crystal, space group, functional, remark, mixing energy relative to Mg2GeO4 and Zn2GeO4 in the Cmc21 structure [meV/atom]
MgZnGeO4, Cmc21, MS1, doubtful: the cell and its end members may not have kept one structure, 0.152